Simulation summary

r2SCAN+rVV10 predicts that antipolar Pbca-ZrO₂ with 3.12% of the host cations replaced by barium and 1.56% of the oxygen sites left vacant to compensate (clamped to the polar phase's (001) plane at -3% biaxial strain, in its own lowest orientation, one quasi-random Zr31BaO63 cell) has a mean Bader charge of Ba of 1.53 e, a mean Bader charge of Zr of 2.68 e and a mean Bader charge of O of -1.34 e.
r2SCAN+rVV10 gives Ba-substituted m-phase Hf₀.₇₅Zr₀.₂₅O₂ (P21/c) with a Ba cation fraction of 3.12% and a compensating O-vacancy fraction of 1.56% (stress-free, one quasi-random Hf23Zr8BaO63 cell) a mean Bader charge of Ba of 1.53 e, a mean Bader charge of Hf of 2.72 e, a mean Bader charge of Zr of 2.68 e and a mean Bader charge of O of -1.36 e.
r2SCAN+rVV10 predicts that polar orthorhombic (Pca21) HfO₂ with Ba on 3.12% of the cation sites and compensating vacancies on 1.56% of the O sites (stress-free, one quasi-random Hf31BaO63 cell) has a mean Bader charge of Ba of 1.52 e, a mean Bader charge of Hf of 2.73 e and a mean Bader charge of O of -1.36 e.
r2SCAN+rVV10 gives polar orthorhombic (Pca21) HfO₂ with Ba on 3.12% of the cation sites and compensating vacancies on 1.56% of the O sites (clamped to the polar phase's (001) plane at -1% biaxial strain, in its own lowest orientation, one quasi-random Hf31BaO63 cell) a mean Bader charge of Ba of 1.52 e, a mean Bader charge of Hf of 2.72 e and a mean Bader charge of O of -1.36 e.
r2SCAN+rVV10 predicts that polar orthorhombic (Pca21) Hf₀.₅Zr₀.₅O₂ with Ba on 3.12% of the cation sites and compensating vacancies on 1.56% of the O sites ((001) film at +3% biaxial strain, one quasi-random Zr16Hf15BaO63 cell) has a mean Bader charge of Ba of 1.54 e, a mean Bader charge of Hf of 2.73 e, a mean Bader charge of Zr of 2.69 e and a mean Bader charge of O of -1.36 e.
r2SCAN+rVV10 gives Ba:HfO₂ in the non-polar Pbcn phase, with Ba on 6.25% of cation sites and compensating V_O on 3.12% of O sites (stress-free, one quasi-random Hf30Ba2O62 cell) a mean Bader charge of Ba of 1.56 e, a mean Bader charge of Hf of 2.72 e and a mean Bader charge of O of -1.37 e.
r2SCAN+rVV10 predicts that monoclinic ZrO₂, space group P21/c, with Ba on 6.25% and W on 6.25% of cation sites (stress-free, one quasi-random Zr28Ba2W2O64 cell) has a mean Bader charge of Ba of 1.55 e, a mean Bader charge of Zr of 2.68 e, a mean Bader charge of W of 3.15 e and a mean Bader charge of O of -1.32 e.
r2SCAN+rVV10 predicts that polar orthorhombic (Pca21) Hf0.5Zr0.5O2 with Ba on 9.38% of the cation sites and compensating vacancies on 4.69% of the O sites (stress-free, one quasi-random Zr15Hf14Ba3O61 cell) (remark: a more distorted form of the stress-free polar phase is lower) has a mean Bader charge of Ba of 1.54 e, a mean Bader charge of Hf of 2.71 e, a mean Bader charge of Zr of 2.67 e and a mean Bader charge of O of -1.35 e.
r2SCAN+rVV10 gives the tetragonal (P42/nmc) phase of Hf₀.₅Zr₀.₅O₂ doped with Ba on 6.25% of cation sites, with 3.12% of the O sites vacant for charge compensation (clamped to the polar phase's (111) plane at -2% biaxial strain, in its own lowest orientation, one quasi-random Hf15Zr15Ba2O62 cell) (remark: the tetragonal cell is distorted, and is tetragonal only on average) a mean Bader charge of Ba of 1.55 e, a mean Bader charge of Hf of 2.72 e, a mean Bader charge of Zr of 2.68 e and a mean Bader charge of O of -1.36 e.